DFT results

## IrMg3Y (P21/m)
r²SCAN results
bulk elastic modulus: 58 GPa

## MoHoO4F (P21/c)
r²SCAN results
bulk elastic modulus: 96 GPa